Calculated properties

When cubic VTe2 (space group Pa-3) is calculated with r2SCAN+rVV10, the density is 6.603 g/cm³, the mean distance to the nearest neighbour is 2.807 Å, the lattice constant a is 6.753 Å and the shortest distance from V to another atom is 2.811 Å.

When orthorhombic TiPtO4 (space group Imm2) is calculated with DFT-PBEsol, the density is 8.004 g/cm³, the mean distance to the nearest neighbour is 1.953 Å, the lattice constant a is 6.443 Å, the lattice constant b is 6.481 Å and the lattice constant c is 12.20 Å.

When monoclinic Pt2PSb2Cl (space group P2_1) is calculated with DFT-r2SCAN, the density is 9.319 g/cm³, the mean distance to the nearest neighbour is 2.511 Å, the lattice constant a is 6.332 Å, the lattice constant b is 6.200 Å, the lattice constant c is 6.418 Å and the β of the conventional cell is 98.05 °.

We ran DFT-PBEsol on hexagonal BaCo3Ni2 (space group P6/mmm) and found that its density is 8.214 g/cm³, its mean distance to the nearest neighbour is 2.533 Å, its lattice constant a is 5.046 Å, its lattice constant c is 3.956 Å and its mean distance from the Co site to its 8 nearest neighbours is 2.490 Å.

When orthorhombic SrScAgTe3 (space group Cmcm) is calculated with DFT-r2SCAN, the density is 5.851 g/cm³, the mean distance to the nearest neighbour is 2.894 Å, the lattice constant a is 4.349 Å, the lattice constant b is 14.55 Å, the lattice constant c is 11.18 Å and the shortest distance from Ag to another atom is 2.745 Å.

When TiCuB (space group Cmcm) is calculated with DFT-r2SCAN, the density is 6.246 g/cm³, the mean distance to the nearest neighbour is 2.118 Å, the lattice constant a is 3.258 Å, the lattice constant b is 13.26 Å, the lattice constant c is 3.009 Å and the shortest distance from Cu to another atom is 2.267 Å.

When monoclinic Sn4O5 (space group C2/m) is calculated with DFT-PBEsol, the density is 6.520 g/cm³, the mean distance to the nearest neighbour is 2.182 Å, the lattice constant a is 12.96 Å, the lattice constant b is 3.403 Å, the lattice constant c is 7.874 Å and the β of the conventional cell is 125.5 °.

We ran r2SCAN+D3(BJ) on trigonal Hf2ZrS5Se (space group P3m1) and found that its density is 5.559 g/cm³, its mean distance to the nearest neighbour is 2.558 Å, its lattice constant a is 3.657 Å, its lattice constant c is 17.73 Å and its mean distance from the Zr site to its 6 nearest neighbours is 2.560 Å.

We ran DFT-r2SCAN on monoclinic FeCo3Ru4Ni6 (space group Pm) and found that its density is 9.941 g/cm³, its mean distance to the nearest neighbour is 2.496 Å, its lattice constant a is 4.428 Å, its lattice constant b is 2.580 Å, its lattice constant c is 14.54 Å and its β of the conventional cell is 96.13 °.

We ran DFT-r2SCAN on orthorhombic Zr2TaNi4Si4 (space group Imm2) and found that its density is 7.797 g/cm³, its mean distance to the nearest neighbour is 2.416 Å, its lattice constant a is 3.791 Å, its lattice constant b is 6.353 Å, its lattice constant c is 12.56 Å and its mean distance from the Ta site to its 12 nearest neighbours is 2.749 Å.

We ran DFT-r2SCAN on orthorhombic Rb2PdS2 (space group Cmc2_1) and found that its density is 4.148 g/cm³, its mean distance to the nearest neighbour is 2.762 Å, its lattice constant a is 3.655 Å, its lattice constant b is 12.13 Å, its lattice constant c is 12.34 Å and its mean distance from the Rb site to its first shell of neighbours is 3.678 Å.

When tetragonal Ir3NiCu2 (space group P4mm) is calculated with DFT-r2SCAN, the density is 16.44 g/cm³, the mean distance to the nearest neighbour is 2.560 Å, the lattice constant a is 2.696 Å, the lattice constant c is 10.60 Å and the mean distance from the Ir site to its 12 nearest neighbours is 2.650 Å.

When orthorhombic InGa3As2P2 (space group Pmm2) is calculated with DFT-r2SCAN, the density is 4.888 g/cm³, the mean distance to the nearest neighbour is 2.417 Å, the lattice constant a is 3.991 Å, the lattice constant b is 8.030 Å, the lattice constant c is 5.678 Å and the mean distance from the P site to its 4 nearest neighbours is 2.426 Å.

We ran DFT-r2SCAN on Al3P2As (space group C2/c) and found that its density is 3.606 g/cm³, its mean distance to the nearest neighbour is 2.511 Å, its lattice constant a is 6.292 Å, its lattice constant b is 10.85 Å, its lattice constant c is 6.241 Å and its β of the conventional cell is 109.7 °.

When tetragonal FePt2Ag (space group P4/mmm) is calculated with DFT-PBEsol, the density is 15.80 g/cm³, the mean distance to the nearest neighbour is 2.644 Å, the lattice constant a is 2.758 Å, the lattice constant c is 7.652 Å and the mean distance from the Pt site to its 12 nearest neighbours is 2.743 Å.

When hexagonal RbKHgSb (space group P-6m2) is calculated with DFT-r2SCAN, the density is 4.772 g/cm³, the mean distance to the nearest neighbour is 3.435 Å, the lattice constant a is 5.634 Å, the lattice constant c is 11.32 Å and the mean distance from the Hg site to its 3 nearest neighbours is 3.253 Å.